| Crystal | Space group | Theory | Density of states within about 0.4 eV of the Fermi energy [states/eV per atom] |
|---|---|---|---|
| trigonal TiCoNiSi6 | P3m1 | DFT (r2SCAN) | 0.240 |